crystal  space group  method  calculated density [g/cc]  mean nearest-neighbour distance [Å]  lattice constant a [Å]  lattice parameter c [Å]  ⟨d_NN⟩ (Ni site, 12-fold coordination) [Å]
TiNiSi2  P4/mmm  PBEsol  5.434  2.571  3.771  3.496  2.603